First-principles data

| crystal | space group | theory | formation energy [eV per atom] |
|---|---|---|---|
| TaMnGaC (tantalum manganese gallium carbide) | P-3m1 | DFT-r2SCAN | -0.3 |
| NaNpOsO6 (sodium neptunium osmium oxide) | P-31c | DFT-r2SCAN | -2.1 |
| Ba2CuAu6Sn intermetallic | C2/m | DFT-r2SCAN | -0.5 |
| Rb2TlAlAs2 (rubidium thallium aluminum arsenide) | Ibam | r²SCAN+rVV10 | -0.5 |
| KNiPaO4 (potassium nickel protactinium oxide) | Imma | r²SCAN+U | -2.6 |
| CsTl2HgCl5 | I4/mcm | r²SCAN+rVV10 | -1.4 |
| Ca3NiP2 (calcium nickel phosphide) | Pnma | DFT-r2SCAN | -1.1 |
| KTl(CN)4 | I41/a | DFT-r2SCAN | 0.3 |
| Na2LiBi intermetallic | P63/mmc | r²SCAN+rVV10 | -0.5 |
| Ba3MgO | Pm-3m | r²SCAN+rVV10 | -1.2 |
| C6H9Cl3O3 | P21 | r²SCAN+rVV10 | -0.4 |
| MgCo4P2 | P42/mnm | DFT-r2SCAN | -0.4 |
| Pd7SnP2 (palladium tin phosphide) | I4/mmm | DFT-r2SCAN | -0.5 |
| ordered W0.25Mo0.75 | Pm-3n | DFT-r2SCAN | 0.1 |
| Sr3Ir2Ga3 | Cmcm | DFT-r2SCAN | -0.6 |
| TlSbBr6 | C2/c | r²SCAN+rVV10 | -0.6 |
| Cs4Sr3F10 (cesium strontium fluoride) | I4/mmm | DFT-r2SCAN | -3.6 |
| BiGaRuO6 (bismuth gallium ruthenium oxide) | P42nm | DFT-r2SCAN | -1.3 |
| SnHF3 | P21/c | r²SCAN+rVV10 | -2.1 |
| Na3MnV2Se6 | C2/m | DFT-r2SCAN | -1.1 |
| Hg7Ag2P8Br6 | C2/m | DFT-r2SCAN | -0.3 |
| Li3GaRh2O6 (lithium gallium rhodium oxide) | C2/m | DFT-r2SCAN | -1.7 |
| C6H13O3P | P21/m | r²SCAN+rVV10 | -0.6 |
| Rb2Sc2PaS6 (rubidium scandium protactinium sulfide) | C2/m | r²SCAN+rVV10 | -2.0 |